amorphous-phase ZrO2, reaction Zr-O + H2S → Zr-SH + H-O of one molecule with one Zr-O bond, product side, one reacting bond of 2.01 Å picked for a low-energy TS, attacked Zr centre bearing 6 O, departing O bearing 3 Zr at 99° and 151° to the reacting bond by r2SCAN+rVV10 (remark: a learned potential made the glass; other bonds change too; the attacked bond doesn't fully break) -> distance of the departing oxygen atom from the attacked zirconium atom 2.20 angstrom, Zr···S separation of the attacked centre and the guest molecule's S 2.98 angstrom, d(S_molecule–H_transferred) 2.31 angstrom, O···H distance (leaving atom to transferred atom) 0.98 angstrom